DFT results

Si(111), with one Cl on each top Si atom, after adsorbing 10.4 Cl per nm², 1.15 nm² cell by r2SCAN+rVV10 (remark: a rebuilt layer, which a real surface needn't reach) -> mean Bader charge before the modification (surface Si bonded to 1 Cl of the added atoms) -0.01 e, mean Bader charge after the modification (surface Si bonded to 1 Cl of the added atoms) 0.67 e, mean length of the intact back bonds to Si before the modification (surface Si bonded to 1 Cl of the added atoms) 2.354 Å, mean length of the intact back bonds to Si after the modification (surface Si bonded to 1 Cl of the added atoms) 2.349 Å
β-Si3N4(0001) with 5.3 HF/nm² adsorbed on a surface initially bearing 6.0 F/nm² and 6.0 NH/nm², surface area of 1.50 nm² per cell by r2SCAN+rVV10 (remark: a rebuilt layer, which a real surface needn't reach) -> mean Bader charge before the modification (lifted surface N bonded to 1 H of the added atoms) -2.01 e, mean Bader charge after the modification (lifted surface N bonded to 1 H of the added atoms) -1.62 e, mean length of the intact back bonds to Si before the modification (lifted surface N bonded to 1 H of the added atoms) 1.693 Å, mean length of the intact back bonds to Si after the modification (lifted surface N bonded to 1 H of the added atoms) 1.686 Å
H/AlN(10-10) with 19.4 H atoms nm⁻² adsorbed on the originally clean surface, surface area of 0.93 nm² per cell by r2SCAN+rVV10 (remark: a rebuilt layer, which a real surface needn't reach) -> mean Bader charge before the modification (surface N bonded to 1 H of the added atoms) -2.45 e, mean Bader charge after the modification (surface N bonded to 1 H of the added atoms) -2.08 e, mean length of the intact back bonds to Al before the modification (surface N bonded to 1 H of the added atoms) 1.829 Å, mean length of the intact back bonds to Al after the modification (surface N bonded to 1 H of the added atoms) 1.885 Å
O/TiN(100) with 11.2 O atoms nm⁻² adsorbed on the originally clean surface, surface area of 0.71 nm² per cell by r2SCAN+rVV10 (remark: a rebuilt layer, which a real surface needn't reach; the slab may be too thin) -> mean Bader charge before the modification (surface Ti bonded to 2 O of the added atoms) 1.84 e, mean Bader charge after the modification (surface Ti bonded to 2 O of the added atoms) 2.17 e, mean length of the intact back bonds to N before the modification (surface Ti bonded to 2 O of the added atoms) 2.117 Å, mean length of the intact back bonds to N after the modification (surface Ti bonded to 2 O of the added atoms) 1.909 Å
4H-SiC(0001), with one H on each top Si atom, after adsorbing 2.0 HCl per nm², surface area of 0.98 nm² per cell by r2SCAN+rVV10 (remark: a rebuilt layer, which a real surface needn't reach; on the hexagonally stacked one of this polytype's two terraces) -> mean Bader charge before the modification (surface Si bonded to 1 Cl of the added atoms) 2.87 e, mean Bader charge after the modification (surface Si bonded to 1 Cl of the added atoms) 2.94 e, mean length of the intact back bonds to C before the modification (surface Si bonded to 1 Cl of the added atoms) 1.879 Å, mean length of the intact back bonds to C after the modification (surface Si bonded to 1 Cl of the added atoms) 1.858 Å
hydroxylated (001) surface of anatase TiO2, carrying 4.7 terminal OH per nm², with 6.2 HCl per nm² adsorbed, surface area of 1.28 nm² per cell by r2SCAN+rVV10 -> mean Bader charge before the modification (surface Ti bonded to 1 Cl of the added atoms) 2.31 e, mean Bader charge after the modification (surface Ti bonded to 1 Cl of the added atoms) 2.33 e, mean length of the intact back bonds to O before the modification (surface Ti bonded to 1 Cl of the added atoms) 1.911 Å, mean length of the intact back bonds to O after the modification (surface Ti bonded to 1 Cl of the added atoms) 1.921 Å
aluminum (110) surface, bare before adsorption, with 17.8 × 10¹⁴ Cl atoms/cm² adsorbed, surface area of 0.90 nm² per cell by r2SCAN+rVV10 (remark: a rebuilt layer, which a real surface needn't reach) -> mean Bader charge before the modification (surface Al bonded to 1 Cl of the added atoms) 0.00 e, mean length of the intact back bonds to Al before the modification (surface Al bonded to 1 Cl of the added atoms) 2.808 Å, mean length of the intact back bonds to Al after the modification (surface Al bonded to 1 Cl of the added atoms) 2.835 Å
hydroxylated monoclinic HfO2(-111), with 2.3 terminal OH and 2.3 bridging OH per nm², after replacing 4.6 OH per nm² by Cl, 1.31 nm² cell by r2SCAN+rVV10 -> mean Bader charge before the modification (surface Hf bonded to 1 Cl of the added atoms) 2.72 e, mean Bader charge after the modification (surface Hf bonded to 1 Cl of the added atoms) 2.69 e, mean length of the intact back bonds to O before the modification (surface Hf bonded to 1 Cl of the added atoms) 2.165 Å, mean length of the intact back bonds to O after the modification (surface Hf bonded to 1 Cl of the added atoms) 2.139 Å
initially bare Si0.5Ge0.5(100), with buckled dimers (p(2×2)), after adsorbing 8.2 Br per nm², 1.23 nm² cell by r2SCAN+rVV10 (remark: a rebuilt layer, which a real surface needn't reach; one random arrangement of the alloy) -> mean Bader charge before the modification (surface Si bonded to 1 Br of the added atoms) -0.03 e, mean Bader charge after the modification (surface Si bonded to 1 Br of the added atoms) 0.76 e, mean length of the intact back bonds to Ge, Si before the modification (surface Si bonded to 1 Br of the added atoms) 2.341 Å, mean length of the intact back bonds to Ge, Si after the modification (surface Si bonded to 1 Br of the added atoms) 2.383 Å
initially bare Mo(100), after adsorbing 5.1 N per nm², 0.79 nm² cell by r2SCAN+rVV10 (remark: r2SCAN+rVV10's magnetism here may be an artefact) -> mean Bader charge before the modification (surface Mo bonded to 2 N of the added atoms) -0.10 e, mean Bader charge after the modification (surface Mo bonded to 2 N of the added atoms) 0.48 e, mean length of the intact back bonds to Mo before the modification (surface Mo bonded to 2 N of the added atoms) 2.713 Å, mean length of the intact back bonds to Mo after the modification (surface Mo bonded to 2 N of the added atoms) 2.866 Å
fluorinated monoclinic ZrO2(001) with 7.5 bridging fluorine atoms per nm², after adsorbing 1.9 HF molecules per nm², surface area of 1.07 nm² per cell by r2SCAN+rVV10 -> mean Bader charge before the modification (surface O bonded to 1 H of the added atoms) -1.19 e, mean Bader charge after the modification (surface O bonded to 1 H of the added atoms) -1.29 e, mean length of the intact back bonds to Zr before the modification (surface O bonded to 1 H of the added atoms) 1.951 Å, mean length of the intact back bonds to Zr after the modification (surface O bonded to 1 H of the added atoms) 2.102 Å
hydroxylated rutile SnO2(110), with 4.7 terminal OH and 4.7 bridging OH per nm², after replacing 2.3 OH per nm² by Cl, surface area of 1.29 nm² per cell by r2SCAN+rVV10 (remark: sensitive to the slab's thickness) -> mean Bader charge before the modification (surface Sn bonded to 1 Cl of the added atoms) 2.60 e, mean Bader charge after the modification (surface Sn bonded to 1 Cl of the added atoms) 2.53 e, mean length of the intact back bonds to O before the modification (surface Sn bonded to 1 Cl of the added atoms) 2.078 Å, mean length of the intact back bonds to O after the modification (surface Sn bonded to 1 Cl of the added atoms) 2.073 Å
iridium (111) surface, bare before adsorption, with 3.9 × 10¹⁴ I atoms/cm² adsorbed, surface area of 0.76 nm² per cell by r2SCAN+rVV10 -> mean Bader charge before the modification (surface Ir bonded to 1 I of the added atoms) -0.07 e, mean Bader charge after the modification (surface Ir bonded to 1 I of the added atoms) -0.04 e, mean length of the intact back bonds to Ir before the modification (surface Ir bonded to 1 I of the added atoms) 2.699 Å, mean length of the intact back bonds to Ir after the modification (surface Ir bonded to 1 I of the added atoms) 2.707 Å
(101)-oriented α-cristobalite SiO2 whose surface, originally holding 4.9 F/nm², has lost 1.8 O/nm² and gained 2 F for every O lost, surface area of 1.63 nm² per cell by r2SCAN+rVV10 -> mean Bader charge before the modification (surface Si bonded to 1 F of the added atoms) 3.37 e, mean Bader charge after the modification (surface Si bonded to 1 F of the added atoms) 3.38 e, mean length of the intact back bonds to O before the modification (surface Si bonded to 1 F of the added atoms) 1.612 Å, mean length of the intact back bonds to O after the modification (surface Si bonded to 1 F of the added atoms) 1.604 Å
surface formed by adsorbing HBr on bare MgO(100) at an areal density of 5.7 nm⁻², surface area of 1.41 nm² per cell by r2SCAN+rVV10 (remark: a rebuilt layer, which a real surface needn't reach) -> mean Bader charge before the modification (surface Mg bonded to 1 Br of the added atoms) 1.74 e, mean Bader charge after the modification (surface Mg bonded to 1 Br of the added atoms) 1.74 e, mean length of the intact back bonds to O before the modification (surface Mg bonded to 1 Br of the added atoms) 2.095 Å, mean length of the intact back bonds to O after the modification (surface Mg bonded to 1 Br of the added atoms) 2.110 Å
a rearranged form of hydroxylated hexagonal La2O3(0001), with OH, after adsorbing 6.7 HCl per nm², 1.20 nm² cell by r2SCAN+rVV10 (remark: a rebuilt layer, which a real surface needn't reach) -> mean Bader charge before the modification (lifted surface O bonded to 1 H of the added atoms) -1.38 e, mean Bader charge after the modification (lifted surface O bonded to 1 H of the added atoms) -1.31 e, mean length of the intact back bonds to La before the modification (lifted surface O bonded to 1 H of the added atoms) 2.411 Å, mean length of the intact back bonds to La after the modification (lifted surface O bonded to 1 H of the added atoms) 2.556 Å